GGA-PBEsol predicts that CoIr7Sc4 (C2/m, #12) (under uniaxial strain of +2.4% in the [001] direction) has a density of states within about 0.4 eV of the Fermi level of 0.862 states/eV per atom, an energy relative to the unstrained cell of 8.290 meV/atom and a uniaxial stress, positive in tension of 6.903 GPa.

PBE+SOC gives AgInY2Zn8 (Pmmm, #47) a density of states within about 0.4 eV of the Fermi level of 0.447 states/eV per atom.

GGA-PBEsol gives O8Ru3Ti (P2/m, #10) (ε_biax = -2% in the (001) plane) a density of states within about 0.4 eV of the Fermi level of 0.638 states/eV per atom, an energy relative to the unstrained cell of 7.397 meV/atom and a mean in-plane stress, positive in tension of -5.456 GPa.

GGA-PBE predicts that Mo3Sb7 (molybdenum antimonide) (Im-3m, #229) (at a pressure of 3 GPa) (remark: doubtful) has a density of states within about 0.4 eV of the Fermi level of 0.718 states/eV per atom.